Computed values

compound, space group, method, result
GeS2, Pna21, DD-RSH-CAM, theoretical direct band gap 4.146 eV
Zr2Sb2S, "I4/mmm, no. 139", r2SCAN, theoretical band gap 0.00 eV